Q: What does r2SCAN molecular dynamics give for the recoil ejection of HfBr2 from the surface of initially bare monoclinic HfO2(-111), then modified (O replaced by 2 Br: 3.1 per nm²) (kick along the outward normal to the group HfBr2 as a whole with ligands that it shared with its neighbours, which has 4 Hf-O and 3 Br-Hf bonds to the surface and whose Hf lies 2.50 Å below the highest atom, 1.31 nm² cell at 0 K) (remark: not checked against measurements; it probably comes clear as an ion, and the cost of making it neutral is counted; may be off, as the trajectory didn't conserve energy well; it passes close to another atom; the threshold for a recoil of one of its atoms alone could be quite different)?
A: The threshold energy for recoil ejection of Hf in the form of HfBr₃O is 30.0 eV.

Q: What does r2SCAN molecular dynamics give for the recoil ejection of GaF from the surface of a-InGaZnO₄, initially bare, with O swapped for 2 F at 0.9 nm⁻² (kick along the outward normal to the group GaF as a whole with ligands that it shared with its neighbours, which has 3 Ga-O, 1 Ga-F and 1 F-In bonds to the surface and whose Ga lies 1.48 Å below the highest atom, 1.16 nm² cell at 0 K) (remark: not checked against measurements; it passes close to another atom; a learned potential made the glass; the threshold for a recoil of one of its atoms alone could be quite different)?
A: The threshold energy for recoil ejection of Ga in the form of GaFO is 16.7 eV.

Task: estimate the r2SCAN molecular dynamics result for the recoil ejection of F from the surface of initially bare Al(111), then modified (added F: 21.8 per nm²) (kick along the outward normal to the F atom, which has 2 F-Al bonds to the surface and is outermost, 0.83 nm² cell at 0 K) (remark: this method missed its lab check on differences between elements' cohesive energies; the fragment may still share charge with the slab where its flight was stopped).
Answer: minimum recoil energy for ejection 9.60 eV and ratio of threshold recoil energy to frozen-atom removal energy 1.21

Task: estimate the r2SCAN molecular dynamics result for the recoil ejection of H from the surface of molybdenum (110) (clean starting surface, added hydrogen coverage 14.3 nm⁻²) (outermost surface H, 3-fold coordinated to Mo, kicked straight out along the normal, lateral cell area 0.84 nm², 0 K) (remark: this method missed its lab check on differences between elements' cohesive energies).
Answer: minimum recoil energy for ejection 3.22 eV and ratio of threshold recoil energy to frozen-atom removal energy 1.02

Q: What does r2SCAN molecular dynamics give for the recoil ejection of MoF from the surface of monolayer of MoS2, then modified (S replaced by F: 8.6 per nm²) (kick along the outward normal to the group MoF as a whole with ligands that it shared with its neighbours, which has 3 Mo-S, 2 Mo-F and 2 F-Mo bonds to the surface and whose Mo lies 1.90 Å below the highest atom, 1.40 nm² cell at 0 K) (remark: not checked against measurements; it probably has to squeeze past another atom; the threshold for a recoil of one of its atoms alone could be quite different)?
A: The threshold energy for recoil ejection of Mo in the form of MoF₂ is 10.5 eV.

Q: What does r2SCAN molecular dynamics give for the recoil ejection of SiF(NH2) from the surface of β-Si3N4(0001) with 6.0 NH2 and 6.0 NH per nm², then modified (added HF: 0.7 per nm²) (kick along the outward normal to the group SiF(NH2) as a whole, which has 2 Si-N bonds to the surface and whose Si lies 1.57 Å below the highest atom, 1.50 nm² cell at 0 K) (remark: not checked against measurements; may be off, as the trajectory didn't conserve energy well; a weaker kick sends it skimming sideways, and might free it in the end; the threshold for a recoil of one of its atoms alone could be quite different)?
A: The threshold energy for recoil ejection of Si in the form of SiF(NH)(NH₂) is 13.0 eV.